Q: What does LAK on r2SCAN geometries give for an O atom (bonded to 2 Ga and 1 Zn; 3.35 Å from the defect) at interstitial H (charge -1; as a hydroxyl; nearest metals Ga at 2.5 Å, Zn at 2.5 Å, Ga at 2.5 Å, Ga at 2.7 Å and Ga at 2.8 Å) in amorphous Ga-Zn oxide (Ga:Zn = 2:1) (remark: such values missed their lab check; a learned potential made the glass; metals trap two of the electrons)?
A: The oxygen-17 quadrupolar coupling C_Q is 4.97 MHz.

Task: estimate the r2SCAN meta-GGA result for an O atom (bonded to 3 Ga; 2.58 Å from the defect) at an O vacancy holding two H (charge 0; as two H on metals; the missing O was bonded to 2 Ga; nearest metals Ga at 1.7 Å, Ga at 1.9 Å, Ga at 2.6 Å, In at 3.4 Å and In at 3.5 Å) in amorphous ternary oxide containing indium and gallium in a mole ratio of 1 to 2 (remark: such values missed their lab check; a learned potential made the glass; includes a lasting rearrangement of the glass).
Answer: oxygen-17 quadrupolar coupling C_Q 4.70 MHz and asymmetry parameter of the nuclear quadrupole interaction 0.76

Q: What does LAK on r2SCAN geometries give for an O atom (bonded to 1 In and 2 Ga; 2.94 Å from the defect) at an O vacancy (charge +2; the missing O was bonded to 1 In and 2 Ga; nearest metals Ga at 2.2 Å, Ga at 2.4 Å, Ga at 2.8 Å, Ga at 2.8 Å and In at 2.9 Å) in amorphous In-Ga oxide (In:Ga = 1:5) (remark: such values missed their lab check; a learned potential made the glass)?
A: The oxygen-17 quadrupolar coupling C_Q is 6.65 MHz.

Q: What does r2SCAN with semicore states give for an O atom (bonded to 1 In and 3 Zn at 1.94 to 2.15 Å) in amorphous In-Zn oxide (In:Zn = 1:2) (defect-free, quenched sample 3) (remark: such values missed their lab check; a learned potential made the glass)?
A: The oxygen-17 quadrupolar coupling C_Q is -2.34 MHz.

Task: estimate the HSE06 on r2SCAN geometries result for an O atom (bonded to 2 In and 1 Zn; 3.86 Å from the defect) at an O vacancy (charge +2; the missing O was bonded to 1 In, 1 Ga and 1 Zn; nearest metals Ga at 1.9 Å, Zn at 2.0 Å, In at 2.6 Å, Ga at 3.3 Å and Ga at 3.3 Å) in In-Ga-Zn oxide (amorphous, 2:1:2 metal atomic ratio) (remark: such values missed their lab check; a learned potential made the glass; includes a lasting rearrangement of the glass).
Answer: oxygen-17 quadrupolar coupling C_Q -4.36 MHz

Task: estimate the LAK on r2SCAN geometries result for an O atom (bonded to 2 In, 1 Ga and 1 Zn; 3.59 Å from the defect) at interstitial H (charge -1; as H on metal; nearest metals Ga at 1.6 Å, Zn at 2.4 Å, Ga at 2.8 Å, Zn at 2.9 Å and Ga at 3.0 Å) in In-Ga-Zn oxide (amorphous, 1:4:1 metal atomic ratio) (remark: such values missed their lab check; a learned potential made the glass; usually not the lowest form at this charge).
Answer: oxygen-17 quadrupolar coupling C_Q 1.94 MHz

Task: estimate the LAK on r2SCAN geometries result for an O atom (bonded to 1 In and 2 Ga; 3.58 Å from the defect) at interstitial H (charge -1; as H on metal; nearest metals Zn at 1.8 Å, Ga at 1.8 Å, Zn at 2.2 Å, Zn at 2.5 Å and Zn at 2.7 Å) in In-Ga-Zn oxide (amorphous, 1:1:4 metal atomic ratio) (remark: such values missed their lab check; a learned potential made the glass; usually not the lowest form at this charge).
Answer: oxygen-17 quadrupolar coupling C_Q 4.65 MHz

Q: What does HSE06 on r2SCAN geometries give for an O atom (bonded to 1 In and 3 Zn; 3.20 Å from the defect) at an O vacancy (charge 0; the missing O was bonded to 1 In and 3 Zn; nearest metals Zn at 1.8 Å, Zn at 1.9 Å, In at 2.2 Å, Zn at 2.8 Å and Zn at 3.4 Å) in amorphous ternary oxide containing indium and zinc in a mole ratio of 1 to 3 (remark: such values missed their lab check; a learned potential made the glass)?
A: The oxygen-17 quadrupolar coupling C_Q is 3.32 MHz.

Q: What does HSE06 on r2SCAN geometries give for an O atom (of a hydroxyl; neighbours Zn at 2.08 Å (which has 4 O), In at 2.15 Å (6 O), In at 2.32 Å (6 O); H at 0.999 Å; 1.0 Å from the defect) at interstitial H (charge +1; as a hydroxyl; nearest metals In at 2.5 Å, Zn at 2.5 Å, Zn at 2.8 Å, In at 2.9 Å and In at 3.0 Å) in In-Ga-Zn oxide (amorphous, 3:2:1 metal atomic ratio) (remark: such values missed their lab check; a learned potential made the glass; the sign means little, as η is near 1)?
A: The oxygen-17 quadrupolar coupling C_Q is 4.62 MHz and the asymmetry parameter of the nuclear quadrupole interaction is 0.93.

Q: What does r2SCAN meta-GGA give for an O atom (bonded to 2 Ga and 1 Zn; 3.49 Å from the defect) at interstitial H (charge -1; as a hydroxyl; nearest metals Zn at 2.5 Å, Ga at 2.5 Å, Ga at 2.6 Å, Ga at 2.6 Å and Ga at 2.8 Å) in amorphous ternary oxide containing gallium and zinc in a mole ratio of 5 to 1 (remark: such values missed their lab check; a learned potential made the glass; metals trap two of the electrons; the sign means little, as η is near 1)?
A: The oxygen-17 quadrupolar coupling C_Q is 4.94 MHz and the asymmetry parameter of the nuclear quadrupole interaction is 0.99.

Q: What does HSE06 on r2SCAN geometries give for an O atom (neighbours In at 2.11 Å (which has 5 O), In at 2.19 Å (6 O), In at 2.31 Å (6 O), In at 2.34 Å (6 O), In at 2.62 Å (6 O); 2.44 Å from the defect) at an O vacancy (charge +2; the missing O was bonded to 3 In; nearest metals In at 2.2 Å, In at 2.3 Å, In at 2.4 Å, In at 3.1 Å and In at 3.2 Å) in amorphous form of In2O3 (remark: such values missed their lab check; a learned potential made the glass; the sign means little, as η is near 1)?
A: The oxygen-17 quadrupolar coupling C_Q is 2.18 MHz and the asymmetry parameter of the nuclear quadrupole interaction is 0.91.

Q: What does r2SCAN meta-GGA give for an O atom (of a hydroxyl; neighbours In at 2.17 Å (which has 6 O), In at 2.20 Å (6 O); H at 0.972 Å; 0.97 Å from the defect) at interstitial H (charge -1; as a hydroxyl; nearest metals In at 2.4 Å, In at 2.6 Å, In at 2.8 Å, In at 2.8 Å and In at 3.5 Å) in amorphous ternary oxide containing indium and gallium in a mole ratio of 3 to 1 (remark: such values missed their lab check; a learned potential made the glass; it may ionize in a larger cell; metals trap two of the electrons, and in HSE06 such forms are almost never as stable as charge +1; includes a lasting rearrangement of the glass; the sign means little, as η is near 1)?
A: The oxygen-17 quadrupolar coupling C_Q is -6.12 MHz and the asymmetry parameter of the nuclear quadrupole interaction is 0.89.

Q: What does r2SCAN meta-GGA give for an O atom (bonded to 3 In and 1 Ga; to 2 In and 1 Ga without the defect; 2.34 Å from the defect) at an O vacancy with one H 4.3 Å away (charge -1; as H on metal; the missing O was bonded to 2 In and 1 Ga; the metals nearest to the vacant site are In at 1.8 Å, In at 2.0 Å, In at 2.2 Å, In at 2.3 Å and In at 3.8 Å) in amorphous ternary oxide containing indium and gallium in a mole ratio of 2 to 1 (remark: such values missed their lab check; a learned potential made the glass; it may ionize in a larger cell; metals trap two of the electrons, and in HSE06 such forms are almost never as stable as charge +1; the sign means little, as η is near 1)?
A: The oxygen-17 quadrupolar coupling C_Q is -2.82 MHz and the asymmetry parameter of the nuclear quadrupole interaction is 0.91.

Task: estimate the HSE06 on r2SCAN geometries result for an O atom (bonded to 1 In and 3 Zn; to 4 Zn without the defect; 2.71 Å from the defect) at an O vacancy holding one H (charge +1; as H on metal; the missing O was bonded to 1 Ga and 2 Zn; nearest metals Ga at 1.8 Å, Zn at 1.9 Å, Zn at 2.1 Å, Zn at 2.9 Å and Ga at 3.3 Å) in In-Ga-Zn oxide (amorphous, 2:1:3 metal atomic ratio) (remark: such values missed their lab check; a learned potential made the glass).
Answer: oxygen-17 quadrupolar coupling C_Q 1.32 MHz

Task: estimate the r2SCAN meta-GGA result for an O atom (bonded to 3 Ga; 2.89 Å from the defect) (the higher in coupling of 2 such) at interstitial H (charge -1; as a hydroxyl; nearest metals Ga at 2.5 Å, Ga at 2.6 Å, Ga at 2.9 Å, Ga at 3.2 Å and Ga at 3.2 Å) in amorphous Ga2O3 (remark: such values missed their lab check; a learned potential made the glass; it may ionize in a larger cell; metals trap two of the electrons).
Answer: oxygen-17 quadrupolar coupling C_Q 5.93 MHz and asymmetry parameter of the nuclear quadrupole interaction 0.24

Q: What does LAK on r2SCAN geometries give for an O atom (bonded to 1 Ga and 2 Zn; 3.26 Å from the defect) at an O vacancy with one H 2.5 Å away (charge -1; as H on metal; the missing O was bonded to 1 Ga and 3 Zn; the metals nearest to the vacant site are Ga at 1.6 Å, Zn at 1.6 Å, Zn at 1.7 Å, Zn at 2.5 Å and Ga at 3.2 Å) in amorphous ternary oxide containing gallium and zinc in a mole ratio of 1 to 5 (remark: such values missed their lab check; a learned potential made the glass; metals trap two of the electrons, and in HSE06 such forms are almost never as stable as charge +1)?
A: The oxygen-17 quadrupolar coupling C_Q is 4.28 MHz.

Q: What does LAK on r2SCAN geometries give for an O atom (bonded to 3 In; 3.23 Å from the defect) at an O vacancy with one H 2.4 Å away (charge -1; as H on metal; the missing O was bonded to 2 In, 1 Ga and 1 Zn; the metals nearest to the vacant site are In at 1.5 Å, In at 1.8 Å, Zn at 2.6 Å, Ga at 2.9 Å and Zn at 3.7 Å) in In-Ga-Zn oxide (amorphous, 5:1:3 metal atomic ratio) (remark: such values missed their lab check; a learned potential made the glass; it may ionize in a larger cell; metals trap two of the electrons, and in HSE06 such forms are almost never as stable as charge +1)?
A: The oxygen-17 quadrupolar coupling C_Q is 4.55 MHz.

Q: What does LAK on r2SCAN geometries give for an O atom (bonded to 1 In and 2 Zn; 3.32 Å from the defect) at an O vacancy (charge 0; the missing O was bonded to 1 In and 3 Zn; nearest metals In at 1.5 Å, Zn at 1.9 Å, Zn at 2.2 Å, Zn at 2.9 Å and Zn at 3.3 Å) in amorphous ternary oxide containing indium and zinc in a mole ratio of 1 to 1 (remark: such values missed their lab check; a learned potential made the glass)?
A: The oxygen-17 quadrupolar coupling C_Q is 3.58 MHz.

Q: What does r2SCAN meta-GGA give for an O atom (bonded to 2 Ga and 1 Zn; 2.57 Å from the defect) at interstitial H (charge -1; as H on metal; nearest metals Ga at 1.7 Å, Zn at 1.8 Å, Ga at 2.7 Å, Ga at 3.1 Å and In at 3.2 Å) in In-Ga-Zn oxide (amorphous, 2:3:1 metal atomic ratio) (remark: such values missed their lab check; a learned potential made the glass; usually not the lowest form at this charge)?
A: The oxygen-17 quadrupolar coupling C_Q is 5.66 MHz and the asymmetry parameter of the nuclear quadrupole interaction is 0.33.

Task: estimate the LAK on r2SCAN geometries result for an O atom (bonded to 2 In and 1 Ga; 2.40 Å from the defect) at interstitial H (charge +1; as a hydroxyl; nearest metals In at 2.5 Å, In at 2.6 Å, Ga at 2.9 Å, In at 3.2 Å and In at 3.5 Å) in amorphous InGaZnO4 of low density (5.53 g/cm³) (remark: such values missed their lab check; a learned potential made the glass).
Answer: oxygen-17 quadrupolar coupling C_Q 3.82 MHz

Q: What does r2SCAN meta-GGA give for an O atom (bonded to 2 Ga and 1 Zn; 2.69 Å from the defect) at interstitial H (charge +1; as a hydroxyl; nearest metals Zn at 2.2 Å, Ga at 2.3 Å, Zn at 2.4 Å, Zn at 2.6 Å and Ga at 2.6 Å) in amorphous Ga-Zn oxide (Ga:Zn = 1:1) (remark: such values missed their lab check; a learned potential made the glass)?
A: The oxygen-17 quadrupolar coupling C_Q is 6.20 MHz and the asymmetry parameter of the nuclear quadrupole interaction is 0.31.

Task: estimate the LAK on r2SCAN geometries result for an O atom (bonded to 1 Ga and 3 Zn; 3.63 Å from the defect) at interstitial H (charge -1; as a hydroxyl; nearest metals Zn at 2.3 Å, Zn at 2.4 Å, Ga at 2.6 Å, Zn at 2.6 Å and In at 3.0 Å) in amorphous In-Ga-Zn oxide (In:Ga:Zn = 1:3:6) (remark: such values missed their lab check; a learned potential made the glass; metals trap two of the electrons, and in HSE06 such forms are almost never as stable as charge +1; includes a lasting rearrangement of the glass).
Answer: oxygen-17 quadrupolar coupling C_Q 3.81 MHz

Q: What does r2SCAN meta-GGA give for an O atom (bonded to 1 In and 2 Ga; 2.96 Å from the defect) at interstitial H (charge -1; as a hydroxyl; nearest metals Ga at 2.4 Å, In at 2.7 Å, In at 2.8 Å, Ga at 3.0 Å and Ga at 3.1 Å) in amorphous ternary oxide containing indium and gallium in a mole ratio of 1 to 1 (remark: such values missed their lab check; a learned potential made the glass; it may ionize in a larger cell; metals trap two of the electrons, and in HSE06 such forms are almost never as stable as charge +1)?
A: The oxygen-17 quadrupolar coupling C_Q is 4.27 MHz and the asymmetry parameter of the nuclear quadrupole interaction is 0.36.

Q: What does LAK on r2SCAN geometries give for an O atom (bonded to 1 In and 3 Zn at 1.88 to 2.30 Å) in amorphous ternary oxide containing indium and zinc in a mole ratio of 1 to 5 (quenched sample no. 3, free of defects) (remark: such values missed their lab check; a learned potential made the glass)?
A: The oxygen-17 quadrupolar coupling C_Q is 2.87 MHz.

Task: estimate the LAK on r2SCAN geometries result for an O atom (bonded to 4 In; 3.13 Å from the defect) at an O vacancy (charge +2; the missing O was bonded to 2 In, 1 Ga and 1 Zn; nearest metals Zn at 2.3 Å, In at 2.5 Å, In at 2.7 Å, Ga at 2.9 Å and In at 3.1 Å) in In-Ga-Zn oxide (amorphous, 3:1:1 metal atomic ratio) (remark: such values missed their lab check; a learned potential made the glass).
Answer: oxygen-17 quadrupolar coupling C_Q 1.84 MHz

Q: What does HSE06 on r2SCAN geometries give for an O atom (bonded to 2 In and 1 Zn; 3.60 Å from the defect) at interstitial H (charge -1; as a hydroxyl; nearest metals In at 2.5 Å, In at 2.5 Å, Zn at 2.5 Å, In at 2.8 Å and In at 3.0 Å) in In-Ga-Zn oxide (amorphous, 4:1:1 metal atomic ratio) (remark: such values missed their lab check; a learned potential made the glass; metals trap two of the electrons, and in HSE06 such forms are almost never as stable as charge +1; includes a lasting rearrangement of the glass; the sign means little, as η is near 1)?
A: The oxygen-17 quadrupolar coupling C_Q is -5.85 MHz.

Q: What does LAK on r2SCAN geometries give for an O atom (bonded to 1 Ga and 3 Zn; 2.82 Å from the defect) (the lower in coupling of 2 such) at an O vacancy (charge 0; the missing O was bonded to 4 Zn; nearest metals Zn at 1.5 Å, Zn at 1.6 Å, Zn at 1.9 Å, Zn at 2.2 Å and Zn at 3.1 Å) in amorphous Ga-Zn oxide (Ga:Zn = 1:2) (remark: such values missed their lab check; a learned potential made the glass)?
A: The oxygen-17 quadrupolar coupling C_Q is -3.10 MHz.

Task: estimate the HSE06 on r2SCAN geometries result for an O atom (bonded to 2 In and 1 Zn; to 2 In and 2 Zn without the defect; 2.15 Å from the defect) at an O vacancy (charge +2; the missing O was bonded to 4 In; nearest metals In at 2.4 Å, In at 2.4 Å, In at 2.7 Å, In at 2.9 Å and Zn at 3.6 Å) in amorphous ternary oxide containing indium and zinc in a mole ratio of 2 to 1 (remark: such values missed their lab check; a learned potential made the glass).
Answer: oxygen-17 quadrupolar coupling C_Q 5.23 MHz

Task: estimate the r2SCAN meta-GGA result for an O atom (bonded to 2 In and 2 Zn; 3.96 Å from the defect) at interstitial H (charge -1; as H on metal; nearest metals Zn at 1.6 Å, In at 1.9 Å, Ga at 2.5 Å, Ga at 3.0 Å and Ga at 3.4 Å) in In-Ga-Zn oxide (amorphous, 1:1:2 metal atomic ratio) (remark: such values missed their lab check; a learned potential made the glass; usually not the lowest form at this charge; includes a lasting rearrangement of the glass).
Answer: oxygen-17 quadrupolar coupling C_Q -2.29 MHz and asymmetry parameter of the nuclear quadrupole interaction 0.53

Q: What does LAK on r2SCAN geometries give for an O atom (bonded to 2 Ga and 1 Zn; 2.92 Å from the defect) at interstitial H (charge +1; as a hydroxyl; nearest metals Ga at 2.4 Å, Zn at 2.6 Å, Ga at 2.7 Å, Ga at 2.9 Å and Zn at 3.0 Å) in In-Ga-Zn oxide (amorphous, 1:3:2 metal atomic ratio) (remark: such values missed their lab check; a learned potential made the glass)?
A: The oxygen-17 quadrupolar coupling C_Q is 4.96 MHz.

Task: estimate the LAK on r2SCAN geometries result for an O atom (bonded to 3 In; to 4 In without the defect; 1.89 Å from the defect) at interstitial H (charge +1; as a hydroxyl; nearest metals In at 2.8 Å, In at 2.9 Å, In at 2.9 Å, In at 3.0 Å and In at 3.0 Å) in In-Ga-Zn oxide (amorphous, 10:1:1 metal atomic ratio) (remark: such values missed their lab check; a learned potential made the glass; includes a lasting rearrangement of the glass).
Answer: oxygen-17 quadrupolar coupling C_Q 4.13 MHz